Crystal & System & Theory & Remark & Vertical transition level (+1 → +2) relative to the valence band maximum [eV] & +1 → +2 charge transition level below the conduction band bottom, atoms fixed in the relaxed structure of charge state +1 [eV] & Vertical transition level (+1 → 0) relative to the valence band maximum [eV] & +1 → 0 charge transition level below the conduction band bottom, atoms fixed in the relaxed structure of charge state +1 [eV] & Vertical transition level (0 → +1) relative to the valence band maximum [eV] & 0 → +1 charge transition level below the conduction band bottom, atoms fixed in the relaxed structure of charge state 0 [eV] \\
\hline
a-Nb$_{2}$O$_{5}$ & C$_\text{O}$ center, site-averaged & hybrid DFT (HSE06) & this method missed its lab check; a learned potential made the glass & 1.87 & 2.45 & 3.88 & 0.47 & 1.93 & 2.39 \\